Calculated properties

GGA-PBEsol predicts that KNaMg2P2 [P4mm] has a lowest ω_opt(Γ) (< 0 if imaginary) of 97.65 cm⁻¹, an average lattice thermal conductivity at 300 K of 1.750 W/m-K, a phonon thermal conductivity perpendicular to the c-axis at 300 K of 2.228 W/m-K, a κ_L along the c axis at 300 K of 0.794 W/m-K and a direction-averaged lattice contribution to the thermal conductivity at 300 K with every element isotopically pure of 1.771 W/m-K.
PBEsol+SOC predicts that Fe2Co3Sn [P-3m1] has a magnetic moment per atom of 1.70 Bohr magnetons per atom.
r2SCAN+D3(BJ)-ATM predicts that tetradymite-type Hf2PTe2 [R-3m] has a mean atomic volume of 24.9 Å³ per atom.
r2SCAN50 predicts that cadmium diarsenide [I4122] (+0.8% [001] uniaxial strain) has a theoretical band gap of 3.08 eV. In the lab, unstrained CdAs2 (I4122) shows a band gap of 1.0 eV (approximate value, crystalline).
r²SCAN gives LaCoIrGe2 [I-4m2] a ρ_0λ along c of 10.11 10⁻¹⁶ Ω m².
HSE predicts that B2 PdCu [Pm-3m] (-1% biaxial strain in the (111) plane) (remark: without LO-TO splitting) has a maximum zone-center phonon frequency (no LO-TO splitting) of 219 cm⁻¹.
r²SCAN gives BaSrMgP2 [Cmc21] a mean atomic volume of 28.6 Å³ per atom.
GW (G0W0 from r2SCAN) predicts that Zn4SSe3 [R3m] has a theoretical band gap of 2.67 eV.
GGA-PBEsol gives BaAuO4 [P-1] (remark: doubtful: it relaxed to a cell whose proportions differ from the given one's by over 8%) a directionally averaged hole effective mass (harmonic mean) of 2.101 m_0, a Voigt–Reuss–Hill shear modulus of 17.27 GPa, a modulus of elasticity (Hill average) of 46.53 GPa, a Voigt-Reuss-Hill Poisson ratio ν_VRH of 0.347 and an aggregate compressional wave velocity V_P of 3.257 km/s.
TM predicts that ordered Ga0.75Al0.25P0.5As0.5 [Fmm2] (remark: doubtful: the cell isn't fully relaxed) has a mean atomic volume of 21.3 Å³ per atom.
r²SCAN predicts that TiNbPtAl3 [Amm2] has an electronic density of states near the Fermi level (within about 0.2 eV) of 0.523 states/eV per atom.
DFT-LDA gives HfS3 [P21/m] (+4.5% uniaxial strain along [010]) a total energy per atom referenced to zero strain of 17.32 meV per atom and a σ (uniaxial, tension positive) of 6.326 GPa.